Calculated properties

Crystal & Symmetry & System & Theory & Remark & Result \\
\hline
Mo$_{2}$SSe$_{3}$ & P3m1, no. 156 & +0.75% biaxial strain in the (0001) plane & GFN1-xTB (tight binding) & doubtful: it relaxed to a cell whose proportions differ from the given one's by over 8% & energy relative to the unstrained structure 1.017 meV atom⁻¹; average of the two in-plane principal stresses (tension taken as positive) 1.129 GPa \\
ZnHgSSe & R3m, no. 160 & +1% biaxial strain in the (0001) plane & DFT (LDA) & - & energy relative to the unstrained structure 1.418 meV atom⁻¹; average of the two in-plane principal stresses (tension taken as positive) 0.974 GPa \\
Zr$_{3}$Ge$_{3}$N$_{8}$ & R3, no. 146 & +2% biaxial strain in the (0001) plane, other dimensions held & DFT-PBEsol & - & energy relative to the unstrained structure 6.420 meV atom⁻¹; average of the two in-plane principal stresses (tension taken as positive) 3.732 GPa \\
Ni$_{4}$GeSi$_{3}$ & Pm, no. 6 & +1.5% biaxial strain in the (001) plane & GFN1-xTB (tight binding) & doubtful: it relaxed to a cell whose proportions differ from the given one's by over 8% & energy relative to the unstrained structure 2.091 meV atom⁻¹; average of the two in-plane principal stresses (tension taken as positive) 1.735 GPa \\
Cr$_{7}$W$_{6}$ & R$\bar{3}$m, no. 166 & -1.5% biaxial strain in the (0001) plane & DFT-PBE & - & energy relative to the unstrained structure 10.40 meV atom⁻¹; average of the two in-plane principal stresses (tension taken as positive) -7.940 GPa \\
cubic perovskite BZO & - & +1.5% uniaxial strain along [001] & DFT (r2SCAN) & - & energy relative to the unstrained structure 2.678 meV atom⁻¹; uniaxial tensile stress (negative in compression) 3.983 GPa \\
Pb$_{8}$S$_{2}$Se$_{3}$Te$_{3}$ & Pmm2, no. 25 & +2% uniaxial strain along [001], other dimensions held & DFT (LDA) & - & energy relative to the unstrained structure 2.654 meV atom⁻¹; uniaxial tensile stress (negative in compression) 1.390 GPa \\
AuCoFeCu & Pmm2, no. 25 & -0.8% biaxial strain in the (001) plane & EAM (force field) & - & energy relative to the unstrained structure 0.406 meV atom⁻¹; average of the two in-plane principal stresses (tension taken as positive) -0.612 GPa \\